Crystal & Space group & System & Functional & Remark & Result \\
\hline
(101) surface of α-cristobalite SiO2 with a single-silanol density of 4.9 nm⁻² & - & C atom (in C16H36MgN4; bonded to H, N and 2 C; one of 4 alike) of reacted bis(N,N'-diisopropylacetamidinato)magnesium (turned into C16H36MgN4 (with H2 from the slab, on O)), coverage 0.61 per nm² & PBEsol ΔSCF on r²SCAN+rVV10 geometries & not checked against measurements; other products may be lower & core-level C 1s binding-energy shift (relative to C bonded to H, N and 2 C in gaseous Mg(iPr-amd)2) 0.96 eV \\
gaseous RhI & - & name: rhodium monoiodide & B2GP-PLYP-D3(BJ)//ωB97X-D3(BJ) & not checked against measurements & EA_ad 1.68 eV \\
O–Fe pair (neutral atoms, isolated) & - & lowest electronic state found, relative to the separate atoms & scalar-relativistic r²SCAN & not checked against measurements & E_int at R = 0.125 Å 10137.1 eV; E_int at R = 0.15 Å 7349.1 eV; E_int at R = 0.2 Å 4178.6 eV; E_int at R = 0.25 Å 2579.5 eV; E_int at R = 0.3 Å 1707.2 eV; E_int at R = 0.35 Å 1189.8 eV \\
otherwise H-passivated (110) surface of Si & - & band of the rock of SiH3 bonded to Si (mixed with the motion of the slab's own bonds; 2 modes per cell) at the reacting site after the step SiH3Cl(g) → SiH3* + Cl* (at two bonded surface atoms (bare Si and bare Si)), 1.3 nm² cell & GGA-PBEsol & the product may have lower forms & harmonic freq. (intensity-weighted avg.) 505 1/cm \\
Te–Ir pair (neutral atoms, isolated) & - & lowest electronic state found, classical scattering by the repulsive part of the potential, Te striking Ir at rest, by laboratory energy & scalar-relativistic r²SCAN & not checked against measurements & elastic stopping cross section at 166 eV 453 eV Å²; elastic stopping cross section at 499 eV 905 eV Å²; elastic stopping cross section at 1664 eV 1750 eV Å²; elastic stopping cross section at 4991 eV 2950 eV Å² \\
clean Mo(110) & - & H2O adsorbed on a full inhibitor layer of trimethoxy(propyl)silane (bound by Si(nPr)(OMe)3 → SiC5H13O2* + CH2O* + ½ H2; 2.0 per nm²), 1.54 nm² cell & r²SCAN+rVV10 & - & μ_cell(after adsorption) − μ_cell(before adsorption), positive for the positive end outward 0.12 e Å; work function change ΔΦ on adsorption -0.15 eV; adsorption-energy ZPE correction 0.10 eV; entropy change on adsorption (harmonic approximation, 250 °C, 1 bar) -152 J/(mol K) \\
wurtzite AlN co-doped with Zn (8.33% of cation sites) and Zr (8.33% of cation sites) & - & stress-free, one quasi-random Al40Zn4Zr4N48 cell & HSE06 on r²SCAN+rVV10 geometries & this method missed its lab check & calculated VBM–CBM gap (counting any defect levels) 3.5 eV \\
N_O defect in a-In-Ga-O (In/Ga = 1/1) & - & at an O site originally bonded to Ga at 1.83 Å, In at 2.09 Å, In at 2.10 Å, Fermi level at the conduction band minimum, against ½N2 and ½O2 & HSE & a learned potential made the glass; not checked against measurements, and a related check on crystals missed; a single hole may be bound too weakly; one site in one model & formation energy of the defect in the 0 charge state 4.64 eV \\
breaking of the B–O bond in the [B(OH)2F-OSiH3]⁻ cluster model of borosilicate glass by aqueous OH⁻ & - & 3 further explicit waters, etchant at 1 mol/L, dissociative path & LC-ωPBE-D3(BJ)/SMD//B3LYP-D4 & this method missed its lab check; the change with temperature is unreliable; continuum solvation is poor at so high a charge & log₁₀(k_TST/s⁻¹) per bond (80 °C, [etchant] = 1 M) -2.3 \\
4H-SiC & - & interstitial Rh atom (Rh_i), net spin 2 μB at charge +1 and 1 μB at charge 0, in a metastable form at charge +1 & DD-r²SCAN & such values missed their lab check & Franck–Condon energy EFC in final charge state +1, from the ground-state geometry of initial charge state 0 0.48 eV; dimensionless Huang–Rhys coupling constant S for the defect relaxing in charge state +1 from its charge 0 geometry 19; ħω_eff, charge state q = +1, along the +1/0 configuration coordinate 21 meV; Franck–Condon energy EFC in final charge state 0, from the ground-state geometry of initial charge state +1 0.74 eV; dimensionless Huang–Rhys coupling constant S for the defect relaxing in charge state 0 from its charge +1 geometry 17; ħω_eff, charge state q = 0, along the +1/0 configuration coordinate 41 meV \\
6-atom Ni cluster on TiN(111) terminated by a complete NH layer at the positions of the next N layer & - & lowest form found, unreacted with the surface & RPBE & the same calculation in r2SCAN+rVV10 missed its lab check; a larger cell may hold a lower, longer shape; rests on an intact structure that is metastable against reacting with the surface; an idealized termination & Eb = [n E_adatom/slab − E_cluster/slab − (n − 1) E_slab]/n 0.10 eV; E_(N−1) + E1 − EN (adsorbed clusters and isolated adatom) 0.20 eV; ΔE per atom relative to bulk metal 1.72 eV; per-atom atomization energy of the supported cluster, to free atoms and the bare surface 2.42 eV; fragmentation energy, N → 4 + 2 atoms, both fragments adsorbed 0.18 eV; fragmentation energy, N → 3 + 3 atoms, both fragments adsorbed -1.95 eV \\
CO2 adsorbed on (112)-oriented, Si-terminated tetragonal MoSi2 after prior adsorption of 12.1 O atoms/nm² & - & 1.24 nm² cell & r²SCAN+rVV10//rev-vdW-DF2 & the same calculation in rev-vdW-DF2 missed its lab check on clean surfaces; the surface itself rearranges; the layer has a lower arrangement that the search missed; may include a further rebuilding of the surface; it binds differently on the clean surface & weakening of adsorption relative to the clean surface (positive if weaker) 0.55 eV \\
an O vacancy near the interface of amorphous Al2O3 on amorphous InGa3Zn2O8 & - & 1.9 Å into the amorphous Al2O3 from interface 1, at a site bonded to 2 Al + 1 Ga & HISS & one site in one model; shallow levels aren't counted; a nearby site is lower; a lower state of another sort isn't counted; a lower structure may be missing & thermodynamically stable charge state for all Fermi levels in the gap of amorphous InGa3Zn2O8 2 e \\
aqueous [CrCl5(H2O)]²⁻ & - & octahedral, quartet & B3LYP-D4/C-PCM with 12 explicit outer waters & - & mean length of the Cr–Cl bonds 2.394 Å; d_avg(Cr–OH₂) 2.021 Å; number of H-bonds donated to outer-shell waters 2; number of H-bonds accepted from outer-shell waters 9 \\
Cu substituting for Ni in amorphous Ni50Ta50 & - & mean over sites & PBEsol on r²SCAN geometries & not checked against measurements; a learned potential made the glass; only 2 sites gave a value; sites were chosen for an easy hop of the host's atom & vacancy binding energy, Eb, with a neighbouring Ni vacancy (positive if attractive) -0.07 eV; Em into a neighbouring V_Ni 1.46 eV \\
an O vacancy near the interface of monoclinic HfO2(001) on amorphous SiO2 & - & 5.9 Å into the monoclinic HfO2 from interface 1, total charge +1, reaction: H in the O vacancy → the vacancy + H on a nearby anion & HISS + transition-state theory with a kT/h prefactor & one path at one site in one model; not checked against measurements & order of magnitude, log10(k/s⁻¹), of the forward rate with zero-point vibrational energy correction at 125 °C -26.7; order of magnitude, log10(k/s⁻¹), of the forward rate with zero-point vibrational energy correction at 400 °C -10.3 \\
wurtzite Al0.75Sc0.25N with B on 8.33% of the cation sites & - & (0001) film at +3% biaxial strain, one quasi-random Al32Sc12B4N48 cell & r²SCAN & not checked against measurements & low-frequency dielectric constant for E ⊥ c, clamped cell 10.15; ε∥(0) for E ∥ c at fixed strain 14.17 \\
non-crystalline In–Ga–Zn oxide with [In]:[Ga]:[Zn] = 5:1:6 & - & O atom (neighbours Zn at 1.92 Å (which has 4 O), Zn at 1.99 Å (3 O), Zn at 2.09 Å (4 O); H at 2.29 Å; 1.69 Å from the defect) at an O vacancy holding one H (charge -1; as H on metal; the missing O was bonded to 1 In, 1 Ga and 2 Zn; nearest metals Zn at 1.9 Å, Ga at 1.9 Å, In at 2.2 Å, Zn at 2.3 Å and Zn at 3.4 Å) & r²SCAN ΔSCF & not checked against measurements; a learned potential made the glass; it may ionize in a larger cell; metals trap two of the electrons, and in HSE06 such forms are almost never as stable as charge +1; without the cell's charged background, about 0.2 eV higher per unit of positive charge & O 1s core-level binding energy shift relative to the O average in the defect-free film -1.34 eV \\
HfO2 in the tetragonal P42/nmc structure with Ca replacing 3.12% of the cations, charge-balanced by vacancies on 1.56% of the O sites & - & clamped to the polar phase's (001) plane at -3% biaxial strain, in its own lowest orientation, one quasi-random Hf31CaO63 cell & DFT-LDA & the same calculation in r2SCAN+rVV10 missed its lab check & εr^S (static, mean) 40.9; static ε33^S/ε0 (axis 3 along both the film normal and the fourfold axis) 18.9; lowest eigenvalue of the clamped static dielectric tensor 18.9; intermediate principal low-frequency dielectric constant at constant strain, ionic plus electronic 44.6; largest principal static dielectric constant at fixed strain 59.1 \\
initially bare Cu(111), after adsorbing 13.7 Br per nm² & - & reaction 1/2 Br2(g) → Br(surface), 0.66 nm² cell & r²SCAN+rVV10 & this method missed its lab check; a rebuilt layer, which a real surface needn't reach & ΔEr averaged over coverage from 0 to this value -1.37 eV; mean differential reaction energy over the coverage step from 9.1 per nm² to this coverage -0.93 eV \\
β-ZrF4 (-111) surface & - & reaction Zr(C2H5)* + 3 F* → Zr vacancy + ZrF3(C2H5)(g) at a top Zr atom (originally bonded to 6 F), 1.80 nm² cell & RPBE//r²SCAN+rVV10 & not checked against measurements & ΔE_des of the etch product 0.31 eV \\
clean Si(001)-(2×1) & - & reaction Ge2H6(g) → Ge2H5* + H* (dissociative adsorption; Ge2H5 goes to the Ge atom and H to the Si atom) at the two atoms of one dimer (bare Si and bare Ge), 2.36 nm² cell & transition-state theory on rev-vdW-DF2//r²SCAN+rVV10 & r2SCAN+rVV10 missed its lab check on barriers; a barrierless path may exist & log k (base 10, s⁻¹) referenced to the adsorbed state, T = 800 °C 10.4; log k (base 10, s⁻¹) referenced to the adsorbed state, T = 1000 °C 10.7 \\
Al3Y & #194 & Al_Y–V_Y defect complex & r²SCAN + transition-state theory with r²SCAN vibrations & this method missed its lab check on diffusion in compounds & log10 Dd ∥ c (defect diffusivity in cm²/s, T = 300 °C) -27.6 \\
interstitial O2 in a-InGaZnO with In:Ga:Zn = 2:1:1 & - & mean over sites beside voids & HISS & a learned potential made the glass; not checked against measurements, and a related check on crystals missed & effective U of the defect 0.19 eV \\
HfO2 in the polar orthorhombic Pca2_1 structure with W replacing 12.5% of the cations and 6.25% of the cation sites left empty for charge compensation & - & stress-free, one quasi-random Hf26W4O64 cell, single domain, axis 1 the long one and 3 along the polarization as counted from fluorite & r²SCAN & not checked against measurements & elastic constant C44 64 GPa; elastic constant C55 36 GPa; elastic constant C66 87 GPa \\
ZnO & - & defect pair of a missing Zn atom and Mg substituting for Zn (V_Zn–Mg_Zn), charge 0, spin 1, about C1 symmetry, nucleus: O with 3 Zn at 2.00 to 2.01 Å, 3.66 Å from the atom with the most spin & r²SCAN on HSE06 geometries & - & electric quadrupole interaction constant eQV_zz/h of O-17 -6.49 MHz; Voronoi atomic spin population ρ 0.556 electrons \\
gaseous In(dmae) & - & dmae: 2-dimethylaminoethoxo & PBE0-D3(BJ) & - & interatomic distance between the central indium atom and the oxygen atom of the ligand 2.074 Å; interatomic distance between the central indium atom and the nitrogen atom of the ligand 2.593 Å; IAO charge on the central In 0.41 e; Bader charge of the central In atom 0.67 e \\
amorphous-phase AlF3 & - & reaction AlCl2* + F* + HCl(g) → AlCl3* + HF(g) at a top Al atom (originally bonded to 5 F), 1.39 nm² cell & HSE06-D3(BJ)//r²SCAN+rVV10 & not checked against measurements; a state may be metastable; one site of one small amorphous model & reaction energy of ligand uptake 0.74 eV \\
clean (110) surface of InP & - & reaction Zn(CH3)2(g) → ZnCH3* + CH3* (dissociative adsorption; ZnCH3 goes to the P atom and CH3 to the In atom) at two bonded surface atoms (bare In and bare P), 1.47 nm² cell & transition-state theory on RPBE//r²SCAN+rVV10 & r2SCAN+rVV10 missed its lab check on barriers & log10 r (r in s⁻¹ per free site), from the gas phase at 1 Torr and 400 °C -1.9; log10 r (r in s⁻¹ per free site), from the gas phase at 1 Torr and 550 °C -1.2; log10 r (r in s⁻¹ per free site), from the gas phase at 1 Torr and 700 °C -0.7 \\
the gas-phase dissociative ionization e⁻ + CuCl(C2Me2) → CuCl⁺ + MeC≡CMe + 2 e⁻ & - & C2Me2: 2-butyne & PBE0-D3(BJ)//ωB97X-D3(BJ) & not checked against measurements & thermodynamic energy threshold E_thr at 0 K 11.76 eV \\
the second transition state in the aqueous cleavage of the Si-Ge bond of Si(GeH3)(OH)2-GeH3 (a cluster model of SiGe) by OH⁻ with N(CH3)4⁺ & - & 3 further explicit waters, etchant at 1 mol/L, its parts already together, associative path; at this point: Si-Ge breaks & B3LYP-D4/C-PCM & - & length of the Si–Ge bond to the leaving group 2.997 Å; magnitude of the imaginary vibrational frequency 90 1/cm \\
CdTe & #216 & in tension along [110], other stresses relaxed & HSE06 on r²SCAN geometries & the same calculation in r2SCAN missed its lab check; a rough estimate, from a coarse k-mesh & ideal tensile strength estimated at the r2SCAN peak strain 5.74 GPa \\